Calculated properties

crystal & case & theory & remark & result \\
\hline
SiI2CH3* on Mo(110) & - & r²SCAN+rVV10//rev-vdW-DF2 & the same calculation in rev-vdW-DF2 missed its lab check & formation energy (against CH4(g), SiH4(g), HI(g) and H2(g)) -2.89 eV \\
Ru(CH3CH)Cp(CO)2 adsorbed on Ru(10-15) & - & r²SCAN+rVV10//rev-vdW-DF2 & the same calculation in rev-vdW-DF2 missed its lab check; some starts fell apart, so it may be short-lived & formation energy (against Ru(s), CH4(g), H2O(g) and H2(g)) 8.61 eV \\
acetylacetonato complex Rh(acac)(CO) adsorbed on the (111) face of rhodium & acac: acetylacetonate & r²SCAN+rVV10//rev-vdW-DF2 & the same calculation in rev-vdW-DF2 missed its lab check; the slab's lower magnetic state isn't used & formation energy (against Rh(s), CH4(g), H2O(g) and H2(g)) 6.16 eV \\
cyclo[CCH2CH2CHCCH2CH2CH] adsorbed on Ir(111) & - & RPBE//rev-vdW-DF2 & the same calculation in rev-vdW-DF2 missed its lab check & formation energy (against CH4(g) and H2(g)) 9.46 eV \\
W(CH3)Cl5* on W(110) & - & rev-vdW-DF2 & this method missed its lab check; some starts fell apart, so it may be short-lived & formation energy (against W(s), CH4(g), HCl(g) and H2(g)) -3.35 eV \\
oxygen interstitial (O_i) in amorphous InGaZnO4 & at a site where it rests at charge 0 as a peroxide ion, with O bonded to Ga at 1.95 Å, Ga at 2.16 Å, and O bonded to Zn at 1.99 Å, Ga at 2.03 Å, Fermi level at the conduction band minimum, against ½O2 & HISS & a learned potential made the glass; not checked against measurements, and a related check on crystals missed; a single hole may be bound too weakly; one site in one model; includes a lasting rearrangement of the glass & formation energy (charge -1) 0.27 eV \\
surface-bound CH3C(C)N on aluminum-terminated Al3Ta(110) & - & r²SCAN+rVV10//rev-vdW-DF2 & the same calculation in rev-vdW-DF2 missed its lab check & formation energy (against CH4(g), NH3(g) and H2(g)) 3.45 eV \\
Sc(CH3NC(CH3)NCH2)Cp2 adsorbed on Al/Sc-terminated Al3Sc(111) & - & optB88-vdW//rev-vdW-DF2 & the same calculation in rev-vdW-DF2 missed its lab check; some starts fell apart, so it may be short-lived & formation energy (against Sc(s), CH4(g), NH3(g) and H2(g)) 11.09 eV \\
SiClI2 adsorbed on Si-terminated C54-TiSi2(111) & - & RPBE//rev-vdW-DF2 & the same calculation in rev-vdW-DF2 missed its lab check & formation energy (against HCl(g), SiH4(g), HI(g) and H2(g)) -2.09 eV \\
CH3NCNCH2 adsorbed on Si-terminated CoSi2(111) & - & rev-vdW-DF2 & this method missed its lab check & formation energy (against CH4(g), NH3(g) and H2(g)) 4.07 eV \\
adsorbed CH3NCH on Al/Co-terminated CoAl(110) & - & RPBE//rev-vdW-DF2 & the same calculation in rev-vdW-DF2 missed its lab check & formation energy (against CH4(g), NH3(g) and H2(g)) 2.43 eV \\
CHOH* on Pt(111) & - & rev-vdW-DF2 & this method missed its lab check & formation energy (against CH4(g), H2O(g) and H2(g)) 0.99 eV \\
Cl_O in amorphous In-Ga-Zn-O (In:Ga:Zn = 2:2:1) & at an O site originally bonded to Zn at 1.91 Å, In at 2.14 Å, In at 2.18 Å, In at 2.25 Å, Fermi level at the conduction band minimum, against ½Cl2 and ½O2 & r2SCAN meta-GGA & a learned potential made the glass; not checked against measurements; one site in one model & formation energy (charge +1) 1.73 eV \\
CH3CH2CH2 adsorbed on Mo/Si-terminated tetragonal MoSi2(110) & - & optB88-vdW//rev-vdW-DF2 & the same calculation in rev-vdW-DF2 missed its lab check & formation energy (against CH4(g) and H2(g)) 1.34 eV \\
surface-bound AlH3Br on aluminum-terminated Al3Ti(110) & - & optB88-vdW//rev-vdW-DF2 & the same calculation in rev-vdW-DF2 missed its lab check; some starts fell apart, so it may be short-lived & formation energy (against Al(s), HBr(g) and H2(g)) -2.31 eV \\
surface-bound RuF on aluminum-terminated RuAl(100) & - & optB88-vdW//rev-vdW-DF2 & the same calculation in rev-vdW-DF2 missed its lab check; some starts fell apart, so it may be short-lived & formation energy (against Ru(s), HF(g) and H2(g)) 0.04 eV \\
F_O in amorphous In-Ga-Zn-O (In:Ga:Zn = 1:3:2) & at an O site originally bonded to Ga at 1.86 Å, Ga at 1.89 Å, In at 2.19 Å, Fermi level at the conduction band minimum, against ½F2 and ½O2 & DD-PBE0 & a learned potential made the glass; not checked against measurements; one site in one model; includes a lasting rearrangement of the glass & formation energy (charge -1) -0.22 eV \\